Cd3Hg3SeTe5 (P3m1), neutral Cd vacancy (site 2 of 3), 36-atom cell; r²SCAN (remark: doubtful: the moment doesn't fit the electron count, so bands are partly filled on this k-mesh); cell spin magnetic moment: 0.879 μB; maximum local spin moment: 0.111 μB
Ba2Ag4Bi3Sb (P-4m2), neutral Ba vacancy, 30-atom cell, from the pure elements; GGA-PBEsol; energy of formation: 3.73 eV
Cu3Al2 (R-3m), (10-11) surface, 7.0 Å film; AM05 (remark: doubtful); density of states within about 0.2 eV of the Fermi energy: 0.336 states/eV per atom
(010) Cl1 F2 Ge1 Rb1 surface (P2$_{1}$/m, No. 11), 12.0 Å thick; HSE; average nearest-neighbor distance: 2.135 Å; film thickness t from the outermost nuclear positions: 11.94 Å; shortest nearest-neighbor distance: 1.807 Å
B2 C1 Y1 (Pbam, No. 55), nitrogen at the boron position (N$_\text{B}$) (next to 1 B and 2 C), substituted fraction x = 1/16; r²SCAN+SOC; density of states within about 0.4 eV of the Fermi energy: 0.207 states/eV per atom
chalcopyrite copper aluminum selenide, palladium at the aluminum position (Pd$_\text{Al}$), substituted fraction x = 1/10; PBEsol+DMFT; maximum long-time d-shell magnetic moment in the paramagnetic phase: 0.076 μB; maximum instantaneous local moment of a d shell: 0.556 μB
niobium tin sulfide NbSn$_{2}$S$_{6}$ (C2/m, No. 12); SOGGA; density of states within about 0.2 eV of the Fermi energy: 0.233 states/eV per atom
neptunium nickel silicide NpNi$_{2}$Si$_{2}$ (I4/mmm, No. 139), lead at the silicon position (Pb$_\text{Si}$), substituted fraction x = 1/16; r²SCAN (remark: doubtful: it includes the strain energy of another functional's geometry); substitution energy: 1.05 eV
europium cobalt phosphide EuCo$_{2}$P$_{2}$ (I4/mmm, No. 139); optPBE-vdW; density of states within about 0.2 eV of the Fermi energy: 1.047 states/eV per atom; spin polarization P close to the Fermi level: 60.45 %; maximum local spin moment: 6.411 μB
O3 Pt1 Se1 (P2$_{1}$/m, No. 11); rev-vdW-DF2; enthalpy of formation: -0.63 eV/atom
La$_{5}$CoSn intermetallic (P4/mmm, No. 123), neutral tin vacancy (V$_\text{Sn}$), 28-atom supercell; r²SCAN; density of states within about 0.4 eV of the Fermi energy: 1.172 states/eV per atom
Sc$_{6}$NiGa$_{5}$ intermetallic (Cmmm, No. 65); PET-OMat-S (machine-learned potential); enthalpy of formation: -0.57 eV/atom
SrIn2O4 (Fd-3m); SOGGA11; enthalpy of formation: -1.58 eV/atom
Ag2CrGaF8 (Cmmm), (010) surface, 11.4 Å film; r²SCAN+rVV10 (remark: doubtful: it includes the strain energy of another functional's geometry); surface energy σ: 0.22 J m-2
barium titanium tin oxide Ba$_{3}$Ti$_{2}$SnO$_{9}$ (Cmm2, No. 35), neutral titanium vacancy (V$_\text{Ti}$), 30-atom supercell; r²SCAN; cell spin magnetic moment: 4 μB; maximum local spin moment: 0.699 μB
lithium tin sulfide LiSnS$_{2}$ (R$\bar{3}$m, No. 166), (10$\bar{1}$0) surface plane, 8.7 Å thick; r²SCAN; ionisation energy: 5.15 eV